Simulation summary

At the LDA + Kubo-Greenwood on PBEsol geometries level, randomly placed H atoms on N sites in TaN in Fm-3m (2.9 per 100 lattice sites, or 6% of the N sites, atoms at rest, averaged over directions) (remark: not checked against measurements; may be somewhat high, as the method gives the perfect crystal a resistivity too; the perfect host distorts too; part may come from the host's own distortion) shows a residual resistivity ρ0 of 57.7 μΩ cm and a residual electrical resistivity normalized by defect concentration of 20 μΩ cm per % of sites.